DFT results

At the r2SCAN meta-GGA level, the neutral $\mathrm{Te_{Bi}}$ defect in a sheet of BiSbTe$_{3}$ (20-atom cell, from the pure elements) shows a formation energy of 1.33 eV. At the optB88-vdW level, the neutral $\mathrm{V_{In}}$ defect (site 4 of 6) in AlIn$_{6}$Sb$_{7}$ (P1, no. 1) (28-atom cell, from the pure elements) (remark: doubtful) shows a formation energy of 2.02 eV. At the r2SCAN meta-GGA level, a neutral Zr vacancy in ZrPd5As (P4/mmm) (28-atom cell, from the pure elements) shows a formation energy of 3.29 eV. According to PET-OMat-S (machine-learned potential), a neutral Ni vacancy (site 2 of 5) in TaMnNi14 (P4/mmm) (32-atom cell, from the pure elements) has a formation energy of 1.14 eV. At the MACE-MPA-0 (machine-learned potential) level, the neutral $\mathrm{V_{Si}}$ defect (site 3 of 5) in ordered Ge$_{0.6875}$Si$_{0.3125}$ (Cm, no. 8) (48-atom cell, Ge-rich) shows a formation energy of 2.18 eV. According to r2SCAN+D3(BJ)+SOC, the neutral $\mathrm{Hf_{Sc}}$ defect (next to 12 Al and 4 Sc) in Al$_{8}$HfSc$_{3}$ (Cm, no. 8) (36-atom cell, from the pure elements) (remark: doubtful: it includes the strain energy of another functional's geometry) has a formation energy of 0.16 eV. According to r2SCAN meta-GGA, the neutral $\mathrm{Pd_{i}}$ defect in In$_{6}$Pd$_{6}$Sr (C2/m, no. 12) (26-atom cell, from the pure elements) has a formation energy of 0.60 eV. At the rev-vdW-DF2 level, a neutral I vacancy (site 1 of 3) in Y2H2BrI3 (P3m1) (32-atom cell, from the pure elements) shows a formation energy of 3.41 eV. At the PET-OMAD-S (machine-learned potential) level, a neutral Sn vacancy in La6NiSn2 (P31m) (27-atom cell, from the pure elements) shows a formation energy of 2.25 eV. According to r2SCAN meta-GGA, the neutral $\mathrm{Ti_{Te}}$ defect in Ti$_{4}$BTe$_{2}$ (I4/m, no. 87) (28-atom cell, from the pure elements) has a formation energy of 2.77 eV. According to r2SCAN meta-GGA, the neutral $\mathrm{P_{As}}$ defect (site 3 of 3) in Al$_{6}$P$_{2}$As$_{3}$Sb (P3m1, no. 156) (48-atom cell, from the pure elements) has a formation energy of -0.17 eV. According to DFT (PBEsol), a neutral Al-on-Ni antisite in FeCoNiAl (F-43m) (32-atom cell, from the pure elements) has a formation energy of 0.45 eV.